Hf$_3$Se$_2$ (I4/mmm, #139), +1% uniaxial strain parallel to [110] | r2SCAN+D3(BJ) (remark: without LO-TO splitting) | highest zone-center phonon frequency 201 cm-1
AuNNi$_2$Zn (P4/mmm, #123) | r2SCAN meta-GGA | resistivity times mean free path, ρλ (along c) 10.75 10⁻¹⁶ Ω m²